Calculated properties

Q: What does r²SCAN give for NaMn2Ge2 (I4/mmm)?
A: The volumetric mass density is 4.91 g/cm³, the energy relative to the most stable decomposition products is 26 meV per atom, the energy of cohesion is 3.23 eV/atom and the total DOS at the Fermi energy is 0.43 per eV per atom.